Relaxed structures from a DFT study of Rh(CH2CHCH2)(CO)2 adsorbed on Al/Rh-terminated RhAl(110) precovered with 15.8 Al per nm²

They can include metastable forms and reference structures, such as a clean host or a free molecule. Learned potentials proposed many of the starting structures, and made any amorphous part.

A slab (Al48C5H5O2Rh33), relaxed in rev-vdW-DF2 with the first 32 atoms held:
93
Lattice="10.3569 0 0 -3.4523 9.7646 0 0 0 27.5" pbc="T T F"
Rh 0.863 1.221 6
Al 3.452 1.221 6
Rh 6.042 1.221 6
Al 8.631 1.221 6
Al 0 3.662 6
Rh 2.589 3.662 6
Al 5.178 3.662 6
Rh 7.768 3.662 6
Rh -0.863 6.103 6
Al 1.726 6.103 6
Rh 4.315 6.103 6
Al 6.905 6.103 6
Al -1.726 8.544 6
Rh 0.863 8.544 6
Al 3.452 8.544 6
Rh 6.042 8.544 6
Al 0 0 8.114
Rh 2.589 0 8.114
Al 5.178 0 8.114
Rh 7.768 0 8.114
Rh -0.863 2.441 8.114
Al 1.726 2.441 8.114
Rh 4.315 2.441 8.114
Al 6.905 2.441 8.114
Al -1.726 4.882 8.114
Rh 0.863 4.882 8.114
Al 3.452 4.882 8.114
Rh 6.042 4.882 8.114
Rh -2.589 7.324 8.114
Al 0 7.324 8.114
Rh 2.589 7.324 8.114
Al 5.179 7.324 8.114
Rh 0.874 1.205 10.211
Al 3.471 1.226 10.238
Rh 6.066 1.231 10.226
Rh 2.594 3.654 10.195
Rh 7.758 3.66 10.187
Rh -0.883 6.097 10.218
Al 1.738 6.114 10.215
Rh 4.331 6.1 10.221
Rh 0.863 8.547 10.21
Rh 6.054 8.539 10.232
Al 8.666 1.234 10.305
Al -0.015 3.619 10.251
Al 5.194 3.657 10.258
Al 6.917 6.089 10.277
Al -1.722 8.521 10.267
Al 3.466 8.548 10.253
Al 5.233 0.01 12.282
Al 1.713 2.446 12.306
Al 7.082 2.405 12.322
Al -1.643 4.74 12.268
Rh 0.898 4.887 12.279
Al 3.484 4.865 12.28
Al 0.008 7.267 12.326
Al 5.237 7.272 12.3
Al -3.398 9.73 12.304
Rh 4.297 2.455 12.417
Rh 2.555 7.341 12.412
Rh 4.335 9.726 12.432
Rh -0.818 9.751 12.396
Rh 6.084 4.826 12.461
Rh -2.547 7.282 12.55
Rh -0.703 2.227 13.287
Al 2.038 5.855 14.442
Al 3.798 1.016 14.48
Al -0.014 4.197 14.511
Al 3.892 7.976 14.513
Al -1.444 8.626 14.515
Al 5.681 3.144 14.585
Al 9.039 0.289 14.731
Al 7.584 5.192 14.658
Al 6.509 0.658 14.816
Al 4.833 5.524 14.803
Al 1.359 8.354 14.814
Al 1.125 1.476 14.877
Al 3.034 3.454 14.851
Al 6.513 7.507 14.909
Al 8.217 2.677 15.568
Al -0.341 6.463 15.73
C -1.594 8.124 16.545
Rh -3.144 9.374 16.542
H 0.778 2.612 16.934
O -1.063 7.241 17.3
C 9.014 2.489 17.45
C 0.049 1.961 17.45
C 5.93 8.518 17.646
H 9.018 3.505 17.887
H 8.342 1.856 18.052
C 0.623 1.015 18.306
O 5.118 8.028 18.308
H 1.709 0.998 18.424
H 0.049 0.631 19.15

A slab (Al48C5H5O2Rh33), relaxed in rev-vdW-DF2 with the first 32 atoms held:
93
Lattice="10.3569 0 0 -3.4523 9.7646 0 0 0 27.5" pbc="T T F"
Rh 0.863 1.221 6
Al 3.452 1.221 6
Rh 6.042 1.221 6
Al 8.631 1.221 6
Al 0 3.662 6
Rh 2.589 3.662 6
Al 5.178 3.662 6
Rh 7.768 3.662 6
Rh -0.863 6.103 6
Al 1.726 6.103 6
Rh 4.315 6.103 6
Al 6.905 6.103 6
Al -1.726 8.544 6
Rh 0.863 8.544 6
Al 3.452 8.544 6
Rh 6.042 8.544 6
Al 0 0 8.114
Rh 2.589 0 8.114
Al 5.178 0 8.114
Rh 7.768 0 8.114
Rh -0.863 2.441 8.114
Al 1.726 2.441 8.114
Rh 4.315 2.441 8.114
Al 6.905 2.441 8.114
Al -1.726 4.882 8.114
Rh 0.863 4.882 8.114
Al 3.452 4.882 8.114
Rh 6.042 4.882 8.114
Rh -2.589 7.324 8.114
Al 0 7.324 8.114
Rh 2.589 7.324 8.114
Al 5.179 7.324 8.114
Rh 0.856 1.221 10.219
Al 3.463 1.233 10.226
Rh 6.049 1.219 10.214
Rh 7.777 3.647 10.222
Rh 2.589 3.68 10.201
Al 5.189 3.662 10.248
Rh -0.887 6.101 10.223
Al 1.728 6.111 10.236
Rh 4.323 6.103 10.232
Al 3.454 8.529 10.246
Rh 6.047 8.526 10.221
Rh 0.87 8.55 10.191
Al 8.644 1.208 10.264
Al -0.003 3.649 10.261
Al 6.913 6.096 10.272
Al -1.727 8.531 10.254
Al 1.752 2.519 12.246
Al 0.023 7.378 12.239
Al 6.959 2.394 12.286
Al 8.646 4.783 12.302
Al 3.472 4.877 12.296
Al 5.23 7.287 12.317
Al -3.399 9.677 12.283
Al 1.744 9.751 12.287
Rh 2.582 0.058 12.37
Rh 4.332 2.466 12.399
Rh 0.812 4.946 12.388
Rh 6.055 4.87 12.435
Rh 2.551 7.325 12.449
Rh 4.308 9.72 12.394
Rh 9.527 2.343 12.574
Rh -2.517 7.275 12.586
Al 8.976 0.409 14.521
Al 3.927 0.856 14.533
Al -1.252 8.522 14.515
Al 1.436 1.316 14.555
Al 5.71 3.134 14.553
Al 0.479 3.61 14.596
Al 2.223 5.728 14.566
Al -0.402 6.028 14.615
Al 3.922 7.973 14.589
Al 7.433 5.291 14.726
Al 6.449 0.617 14.816
Al 3.181 3.33 14.773
Al 4.875 5.542 14.83
Al 8.264 2.846 14.901
Al 6.544 7.67 14.875
Al 1.346 8.132 14.877
C 0.283 0.028 15.405
O -2.527 8.563 15.906
Rh -0.396 1.876 16.524
C -0.854 3.527 17.287
O -1.085 4.478 17.909
H -3.094 9.304 17.916
H 2.074 1.281 18.039
C 0.052 0.535 18.242
H 4.866 9.759 18.189
C 1.043 1.548 18.278
C 9.033 0.798 18.371
H 0.915 2.434 18.901
H 8.669 1.641 18.96

A slab (Al48C5H5O2Rh33), relaxed in rev-vdW-DF2 with the first 32 atoms held:
93
Lattice="10.3569 0 0 -3.4523 9.7646 0 0 0 27.5" pbc="T T F"
Rh 0.863 1.221 6
Al 3.452 1.221 6
Rh 6.042 1.221 6
Al 8.631 1.221 6
Al 0 3.662 6
Rh 2.589 3.662 6
Al 5.178 3.662 6
Rh 7.768 3.662 6
Rh -0.863 6.103 6
Al 1.726 6.103 6
Rh 4.315 6.103 6
Al 6.905 6.103 6
Al -1.726 8.544 6
Rh 0.863 8.544 6
Al 3.452 8.544 6
Rh 6.042 8.544 6
Al 0 0 8.114
Rh 2.589 0 8.114
Al 5.178 0 8.114
Rh 7.768 0 8.114
Rh -0.863 2.441 8.114
Al 1.726 2.441 8.114
Rh 4.315 2.441 8.114
Al 6.905 2.441 8.114
Al -1.726 4.882 8.114
Rh 0.863 4.882 8.114
Al 3.452 4.882 8.114
Rh 6.042 4.882 8.114
Rh -2.589 7.324 8.114
Al 0 7.324 8.114
Rh 2.589 7.324 8.114
Al 5.179 7.324 8.114
Rh 0.868 1.198 10.218
Rh 6.047 1.225 10.191
Al 8.631 1.205 10.246
Rh 2.586 3.66 10.212
Al 5.19 3.675 10.225
Rh 7.776 3.662 10.215
Rh -0.854 6.091 10.221
Rh 4.318 6.127 10.196
Al 6.917 6.106 10.247
Rh 0.838 8.541 10.229
Rh 6.049 8.546 10.234
Al 3.452 8.552 10.244
Al 3.451 1.203 10.254
Al 0.017 3.652 10.266
Al 1.724 6.092 10.264
Al -1.717 8.536 10.28
Al 5.198 0.061 12.242
Al 3.484 4.98 12.226
Al 1.772 2.335 12.266
Al 6.912 2.428 12.28
Al -1.663 4.838 12.287
Al 0.017 7.211 12.31
Al 5.197 7.327 12.296
Al -3.398 9.729 12.33
Rh 9.487 2.396 12.391
Rh 4.298 2.501 12.365
Rh 6.06 4.909 12.397
Rh -2.58 7.311 12.441
Rh 2.533 7.39 12.409
Rh 7.73 0.006 12.456
Rh 0.922 4.77 12.566
Rh -0.787 9.702 12.628
Al 0.354 2.845 14.523
Al 5.636 3.296 14.536
Al 3.106 3.742 14.458
Al 9.1 0.64 14.616
Al 3.908 1.217 14.552
Al 7.456 5.568 14.577
Al 3.947 8.176 14.575
Al 1.309 8.48 14.61
Al 8.173 3.055 14.733
Al 4.899 5.758 14.715
Al 2.23 6.076 14.698
Al -1.211 7.748 14.714
Al 1.358 0.353 14.94
Al 6.519 0.825 14.872
Al -0.299 5.325 14.856
Al 6.59 7.964 14.855
C 2.023 2.467 15.422
O 2.648 1.251 15.965
Rh 1.354 4.309 16.517
H -1.352 4.227 17.398
C 2.971 4.662 17.497
H -0.317 6.464 17.659
C -0.384 4.307 17.904
H -0.128 2.164 17.986
C 0.231 5.585 18.006
O 3.911 4.993 18.082
C 0.313 3.133 18.227
H 0.949 5.779 18.805
H 1.096 3.134 18.984

A slab (Al48C5H5O2Rh33), relaxed in rev-vdW-DF2 with the first 32 atoms held:
93
Lattice="10.3569 0 0 -3.4523 9.7646 0 0 0 27.5" pbc="T T F"
Rh 0.863 1.221 6
Al 3.452 1.221 6
Rh 6.042 1.221 6
Al 8.631 1.221 6
Al 0 3.662 6
Rh 2.589 3.662 6
Al 5.178 3.662 6
Rh 7.768 3.662 6
Rh -0.863 6.103 6
Al 1.726 6.103 6
Rh 4.315 6.103 6
Al 6.905 6.103 6
Al -1.726 8.544 6
Rh 0.863 8.544 6
Al 3.452 8.544 6
Rh 6.042 8.544 6
Al 0 0 8.114
Rh 2.589 0 8.114
Al 5.178 0 8.114
Rh 7.768 0 8.114
Rh -0.863 2.441 8.114
Al 1.726 2.441 8.114
Rh 4.315 2.441 8.114
Al 6.905 2.441 8.114
Al -1.726 4.882 8.114
Rh 0.863 4.882 8.114
Al 3.452 4.882 8.114
Rh 6.042 4.882 8.114
Rh -2.589 7.324 8.114
Al 0 7.324 8.114
Rh 2.589 7.324 8.114
Al 5.179 7.324 8.114
Rh 0.849 1.221 10.235
Al 3.436 1.204 10.248
Rh 6.038 1.21 10.19
Rh 2.59 3.664 10.22
Al 5.18 3.665 10.194
Rh 7.802 3.661 10.19
Rh -0.86 6.098 10.231
Rh 4.305 6.111 10.191
Al 6.917 6.117 10.23
Rh 0.849 8.548 10.204
Rh 6.042 8.543 10.241
Al 3.457 8.559 10.228
Al 8.628 1.217 10.258
Al 0.017 3.666 10.29
Al 1.719 6.077 10.259
Al -1.735 8.55 10.278
Al 6.92 2.483 12.241
Al 1.76 2.446 12.304
Rh 4.36 2.432 12.305
Al -1.67 4.859 12.339
Rh 6.045 4.868 12.262
Al -0.014 7.347 12.25
Rh 2.612 7.342 12.322
Al 5.177 7.277 12.334
Al 6.895 9.742 12.329
Rh 7.662 0.039 12.427
Al 3.49 4.914 12.384
Al 1.655 9.729 12.356
Rh 2.566 0.02 12.475
Rh 9.474 2.437 12.458
Rh 0.935 4.876 12.512
Rh 7.743 7.29 12.47
Al 5.162 3.815 14.405
Al 1.438 6.729 14.409
Al 3.49 1.686 14.54
Al 7.123 5.613 14.504
Al 3.701 8.292 14.476
Al 8.966 0.738 14.601
Al 6.218 1.247 14.59
Al 0.404 2.751 14.694
Al -1.227 7.483 14.684
Al 8.107 3.183 14.797
Al 6.458 8.062 14.796
Al 1.384 0.212 14.912
Al 2.569 4.263 15.094
Al -0.439 5.084 15.632
Al 0.777 9.158 15.636
Al 4.757 6.058 15.959
C 1.744 5.752 16.185
Rh 2.559 7.673 16.598
O 0.67 5.457 17.012
C 3.145 9.329 17.32
O 6.914 0.505 17.922
C 4.909 5.691 17.97
H 4.471 4.69 18.105
H 5.966 5.706 18.265
C 4.121 6.771 18.549
H 2.179 5.853 18.757
C 2.763 6.772 18.811
H 4.677 7.686 18.785
H 2.328 7.592 19.384

A slab (Al48C5H5O2Rh33), relaxed in rev-vdW-DF2 with the first 32 atoms held:
93
Lattice="10.3569 0 0 -3.4523 9.7646 0 0 0 27.5" pbc="T T F"
Rh 0.863 1.221 6
Al 3.452 1.221 6
Rh 6.042 1.221 6
Al 8.631 1.221 6
Al 0 3.662 6
Rh 2.589 3.662 6
Al 5.178 3.662 6
Rh 7.768 3.662 6
Rh -0.863 6.103 6
Al 1.726 6.103 6
Rh 4.315 6.103 6
Al 6.905 6.103 6
Al -1.726 8.544 6
Rh 0.863 8.544 6
Al 3.452 8.544 6
Rh 6.042 8.544 6
Al 0 0 8.114
Rh 2.589 0 8.114
Al 5.178 0 8.114
Rh 7.768 0 8.114
Rh -0.863 2.441 8.114
Al 1.726 2.441 8.114
Rh 4.315 2.441 8.114
Al 6.905 2.441 8.114
Al -1.726 4.882 8.114
Rh 0.863 4.882 8.114
Al 3.452 4.882 8.114
Rh 6.042 4.882 8.114
Rh -2.589 7.324 8.114
Al 0 7.324 8.114
Rh 2.589 7.324 8.114
Al 5.179 7.324 8.114
Rh 0.865 1.212 10.228
Al 3.464 1.217 10.242
Rh 6.061 1.217 10.24
Al -0.002 3.632 10.239
Rh 7.777 3.649 10.226
Rh 2.598 3.652 10.183
Al 5.19 3.656 10.234
Rh -0.879 6.104 10.215
Al 1.731 6.116 10.21
Rh 4.311 6.114 10.199
Al 6.907 6.089 10.243
Rh 6.046 8.543 10.224
Rh 0.854 8.556 10.227
Al 8.646 1.215 10.278
Al -1.72 8.536 10.259
Al 3.457 8.553 10.256
Al 1.755 2.439 12.292
Al 6.966 2.416 12.314
Al -1.647 4.821 12.297
Rh 0.893 4.881 12.297
Al 3.47 4.868 12.251
Al 0.013 7.274 12.316
Al 5.183 7.298 12.272
Al -3.402 9.716 12.306
Al 1.783 9.751 12.312
Rh 4.291 2.46 12.383
Rh 6.01 4.887 12.383
Rh 2.559 7.333 12.416
Rh -0.81 2.384 12.54
Rh 7.744 7.296 12.473
Rh 4.369 9.743 12.503
Rh -0.863 9.762 12.453
Al 2.047 5.812 14.421
Al 4.043 0.96 14.507
Al 5.698 3.252 14.512
Al 0.409 3.667 14.475
Al 7.469 5.527 14.496
Al 3.818 8.088 14.533
Al -1.331 8.314 14.479
Al 9.233 0.654 14.741
Al 6.657 0.82 14.846
Al 3.113 3.36 14.799
Al 4.726 5.581 14.769
Al 1.542 1.232 14.917
Al 8.292 3.063 14.883
Al 6.392 7.759 14.854
Al 1.321 8.258 15.015
Al -0.289 5.969 15.733
C -2.175 7.032 15.858
Rh -2.861 9.291 16.467
O -1.552 6.462 16.951
H 4.808 9.52 17.376
C -1.207 9.446 17.469
H 9.564 1.861 17.57
C 10 0.933 17.946
C 5.78 9.501 17.879
H 5.797 7.345 18.024
C 6.342 8.268 18.23
O -0.291 9.595 18.152
H 0.384 1.055 18.738
H 7.154 8.192 18.953
